Calculated properties

[DFT-r2SCAN] low-density a-InGaZnO4 (ρ = 5.53 g/cm³), In atom (bonded to 6 O; 3.70 Å from the defect) at interstitial H (charge -1; as H on metal; nearest metals In at 1.8 Å, In at 2.1 Å, Zn at 2.9 Å, In at 3.4 Å and In at 3.5 Å) (remark: not checked against measurements; a learned potential made the glass; usually not the lowest form at this charge; without the cell's charged background, about 0.2 eV higher per unit of positive charge; with the core hole its sign may differ): initial-state In 1s binding-energy shift (relative to its element's mean in the defect-free film) = 0.34 eV, initial-state In 1s binding-energy shift (relative to the same atom without the defect) = -0.03 eV
[ωB97M-V//r2SCAN+rVV10] SiMe3(NMe2) adsorbed on α-cristobalite SiO2(101) with 4.9 single silanols per nm², molecular adsorption, coverage 0.61 nm⁻² (remark: the same calculation in r2SCAN+rVV10 missed its lab check): adsorption energy (negative if bound) = -0.98 eV
[RPBE//rev-vdW-DF2] MoH2Cp2 adsorbed on Mo(110) precovered with 11.4 NH per nm², surface cell area 1.75 nm² (remark: the same calculation in rev-vdW-DF2 missed its lab check on clean surfaces; it may split as it lands): adsorption energy (negative if bound) = 0.34 eV
[transition-state theory on PBE0-D3(BJ)] the gas-phase reaction BCl2(NHiPr) → BHCl2 + HN=CMe2 (remark: not checked against measurements; the saddle lies below the separated products): log10 of the high-pressure rate constant in s⁻¹ (200 °C) = -10.8, log10 of the high-pressure rate constant in s⁻¹ (300 °C) = -6.6, log10 of the high-pressure rate constant in s⁻¹ (400 °C) = -3.6
[RPBE on rescaled r2SCAN geometries] WC [P-6m2], free-standing 0.44 nm thick (11-20) film, 3 atomic layers (remark: functionals differ widely on its moments): largest atomic magnetic moment = 0.08 μB, lowest atomic magnetic moment (negative if opposed to the largest) = -0.01 μB, net sum of the atomic magnetic moments (per 6-atom cell) = 0.16 μB
[PBE0-D3(BJ)//ωB97X-D3(BJ)] gas-phase dissociative ionization e⁻ + IrCp(CO)2 → Ir(CO)2⁺ + Cp + 2 e⁻ (remark: not checked against measurements; a ground state's spin is unsure): thermochemical threshold energy at 0 K = 12.58 eV
[optB88-vdW//rev-vdW-DF2] Ti(N(CH3)2)2Cl2* + AlI2* → Ti(N(CH3)2)2Cl* + AlClI2* on the Al-terminated γ-TiAl(110) surface (remark: this method puts whole depositions too far uphill): reaction energy (each species adsorbed separately) = 0.17 eV
[rev-vdW-DF2] bare anatase TiO2(101), ordered monolayer of the carboxylic acid C5H10O2 (R-COOH → RCOO* + H*, R = butyl, H* on a surface anion), 3.45 molecules per nm², 2 per cell (remark: this kind of calculation missed its lab check; such changes were mostly too negative): change in work function on coating (the step in the vacuum level, with no band bending) = -1.25 eV
[DFT-HSE06] interstitial H near the interfaces of the Hf0.5Zr0.5O2/SiO2/Si(001) structure, 1.5 Å into the amorphous Hf0.5Zr0.5O2 from interface 3, the second interface of SiO2 with Hf0.5Zr0.5O2, bonded to 1 O at charge +1, bonded to 1 Hf at charge -1 (remark: one site in one model; this method missed its lab check): transition level above valence band of Si (+1/-1) = 0.82 eV, transition level below conduction band of Si (+1/-1) = 0.30 eV, transition level above valence band of amorphous Hf0.5Zr0.5O2 (+1/-1) = 4.09 eV, transition level below conduction band of amorphous Hf0.5Zr0.5O2 (+1/-1) = 1.22 eV, transition level above valence band of amorphous SiO2 (+1/-1) = 4.68 eV, transition level below conduction band of amorphous SiO2 (+1/-1) = 2.79 eV
[r2SCAN+rVV10] one Pd atom on free-standing pristine monolayer 1T-PtS2, where it lands, in a periodic sheet of 48 atoms: highest filled level relative to the vacuum (on the atom's side) = -5.69 eV, lowest empty level relative to the vacuum (on the atom's side) = -4.60 eV
[PBEsol on r2SCAN geometries] NiAl [No. 221], Ga diffusing by the vacancy mechanism, on the Ni sublattice, in a pair with one Ni vacancy (remark: not checked against measurements; an upper bound; activation energies built on it missed their lab check): migration barrier (in all three dimensions) = 2.73 eV, top of the highest hop in which the guest moves (above the lowest guest-vacancy pair) = 1.10 eV
[transition-state theory on r2SCAN+rVV10] bare Cu(111), reaction [C12H28NSi]* + HfCl4 → Cl* + [C12H28NSi]HfCl3* at a full inhibitor layer of (dimethylamino)dimethyl(octyl)silane (bound by SiMe2(nOct)(NMe2) → SiC12H28N* + ½ H2; 1.3 per nm²), 1.48 nm² cell, gas at 10 Pa (remark: not checked against measurements; the product can fall back, so it assumes a further step that takes 1 s; with estimated vibrations): log10 of the net rate per site in s⁻¹, ignoring competing reactions (150 °C) = -17.3, log10 of the net rate per site in s⁻¹, ignoring competing reactions (250 °C) = -16.3, log10 of the net rate per site in s⁻¹, ignoring competing reactions (350 °C) = -15.6